Simulation summary

CdFeNiZn [Pmm2], +2.4% (001) biaxial strain; MACE-MPA-0 (machine-learned potential); energy relative to the unstrained structure: 7.295 meV/atom; average in-plane stress (σ_xx + σ_yy)/2 (tensile > 0): 3.261 GPa
BaClNNa2 [P4/mmm]; PW91+SOC; density of states N(E) averaged over approximately E_F ± 0.2 eV: 0.269 states/eV per atom
InGaS2, sheet, +0.5% biaxial strain in its plane; hybrid DFT (HSE06); computed energy gap: 2.98 eV
Li2NbS6V [R-3]; SevenNet-l3i5 (machine-learned potential) (remark: without LO-TO splitting); highest optical phonon frequency at Γ: 404 cm^-1
N4Si3 [Fd-3m], same cell size and shape as Ge3N4; DFT (PBE); static dielectric constant: 18.6; vs experiment: unstrained N4Si3 (phase not stated): static permittivity 7.5 (300 K)
HfZr3O8 [Pmm2]; HSE06@PBE; computed energy gap: 6.17 eV
KScIrO4 [I4mm]; DFT (PBEsol); density of states N(E) averaged over approximately E_F ± 0.2 eV: 0.656 states/eV per atom
ordered Si0.125Ge0.875 [P-43m], -0.8% (111) biaxial strain; GFN1-xTB (tight binding) (remark: without LO-TO splitting); highest optical phonon frequency at Γ: 316 cm^-1